Calculated properties

At the HSE06+D3 level, H₂AlBr₅ [#1] shows a cell parameter a of 5.600 angstrom, a b of 7.064 angstrom, a c lattice constant of 7.108 angstrom, a density ρ of 2.906 g/cm3 and a mean nearest-neighbor separation of 1.831 angstrom.
At the DSH+SOC level, CsRb₅Au₂Br₄ (cesium rubidium gold bromide) [#12] (ε_biax = -0.5% in the (001) plane) shows a computed smallest valence-to-conduction band gap at the same k-point of 4.762 eV.
At the r²SCAN+D4 level, Al₂Te₃Se₂ [#8] shows a highest zone-center phonon frequency of the computed cell of 377.9 cm^-1 and an excess enthalpy over a mechanical mixture of I4/m Al₂Se₅ and I4/m Al₂Te₅ of 75.43 meV per atom.
At the PET-MAD-S 1.6 (machine-learned potential) level, B3N2P [C222] shows a polycrystalline shear modulus in the Voigt-Reuss-Hill approximation of 237.8 GPa, a Hill-averaged Young's modulus of 547.3 GPa, a Poisson's ratio from the Hill-averaged bulk and shear moduli of 0.151, an estimated Vickers hardness (empirical correlation) of 35.91 GPa, an aggregate compressional wave velocity V_P of 13.39 km/s and a S-wave velocity of the polycrystalline material of 8.589 km/s.
According to HISS, NbRh intermetallic [#123] (strained +3.6% in shear between [100] and [001]) has a computed energy band gap of 0.00 eV. Experimentally, unstrained NbRh (L1_0, P4/mmm) has a band gap of 0 eV (a metal, no gap).
According to PBEsol+SOC, NdNi₄Cd intermetallic [#216] has a total magnetic moment per atom of 0.38 μB/atom.
According to HSE, SrGa₃ intermetallic [#166] has a DOS within ~0.2 eV of E_F of 0.286 states/eV per atom and a Fermi-surface average of v_F of 8.220 10⁵ m/s.
According to GGA-PBEsol, Ag₄SiGeS₆ [#8] has an E_form of -0.29 eV per atom.
At the r²SCAN level, LaIrPt intermetallic [#74] shows an electron-phonon coupling strength λ of 0.525 and a mean free path of electrons at 300 K of 3.566 nm.
At the GGA-PBEsol level, ScIr₂NiB (scandium iridium nickel boride) [#123] shows an E_form of -0.63 eV per atom.
At the rVV10 level, W₃TeSe₈ [#166] shows a C33 of 49.84 GPa, a C44 of 8.70 GPa, a highest zone-center phonon frequency of the computed cell of 219.1 cm^-1 and a Poisson's ratio from the Hill-averaged bulk and shear moduli of 0.322.
According to GGA-PBEsol, CsK4CuO2Se [P4/mmm] has a B_0 of 26 GPa.